Calculated properties

| Formula | Symmetry | System | Theory | Remark | Result |
|---|---|---|---|---|---|
| wurtzite zinc oxide | - | Co_{Zn} center, 1×10^20 uncharged defects per cm³, each with 3 unpaired electrons | PBEsol (partly with r²SCAN force constants) + T-matrix and Boltzmann transport | the same calculation in r2SCAN missed its lab check; leaves out scattering by the defect's spin or reorientation; the change in the bonds probably reaches beyond the atoms calculated; sensitive to a small gap between the defect's levels | mean phonon relaxation rate due to defect scattering at 1.5 THz 0.22 ns⁻¹; mean phonon relaxation rate due to defect scattering at 2 THz 0.84 ns⁻¹; mean phonon relaxation rate due to defect scattering at 3 THz 6.6 ns⁻¹; mean phonon relaxation rate due to defect scattering at 4 THz 6.2 ns⁻¹ |
| gallium antimonide-I | - | gallium vacancies, -3 charge state, 1 × 10²⁰ defects per cm³, excluding phonon scattering by free carriers | r²SCAN + T-matrix and Boltzmann transport | this method missed its lab check on dopants that give free carriers; the defect's scattering is probably a little low; a lower structure may have been missed; this charge state may not be the stable one | mean phonon relaxation rate due to defect scattering at 0.5 THz 0.41 ns⁻¹; mean phonon relaxation rate due to defect scattering at 1 THz 10 ns⁻¹; mean phonon relaxation rate due to defect scattering at 1.5 THz 60 ns⁻¹; mean phonon relaxation rate due to defect scattering at 2 THz 71 ns⁻¹; mean phonon relaxation rate due to defect scattering at 3 THz 160 ns⁻¹ |
| β-silicon carbide | - | Co_{C} center, charge state +2, 1 unpaired electron, off-center Co, resembling a vacancy-interstitial pair, phonon-carrier scattering neglected, defect concentration 1×10²⁰ cm⁻³ | HSE06 (partly with r²SCAN force constants) + T-matrix and Boltzmann transport | the same calculation in r2SCAN missed its lab check on dopants that give free carriers; the defect's scattering is probably a little low; leaves out scattering by the defect's spin or reorientation; from a small supercell, whose images affect the defect strongly; rough, as a distortion around the defect is nearly unstable | mean phonon relaxation rate due to defect scattering at 2 THz 4.1 ns⁻¹; mean phonon relaxation rate due to defect scattering at 3 THz 280 ns⁻¹; mean phonon relaxation rate due to defect scattering at 4 THz 260 ns⁻¹; mean phonon relaxation rate due to defect scattering at 6 THz 170 ns⁻¹; mean phonon relaxation rate due to defect scattering at 8 THz 180 ns⁻¹; mean phonon relaxation rate due to defect scattering at 12 THz 150 ns⁻¹ |
| ZnInGaO4 | R3m | vacancy on O's site, ordered model, (3 Ga + 1 Zn)-coordinated O site, charge +2, no free-carrier scattering, 1e20 defects/cm³ | PBEsol (partly with r²SCAN force constants) + T-matrix and Boltzmann transport | the same calculation in r2SCAN missed its lab check on dopants that give free carriers; the defect's scattering is probably a little low; the change in the bonds probably reaches beyond the atoms calculated; the real, disordered material conducts heat much less well; a lower structure may have been missed; this charge state may not be the stable one | mean phonon relaxation rate due to defect scattering at 1.5 THz 2.5 ns⁻¹ |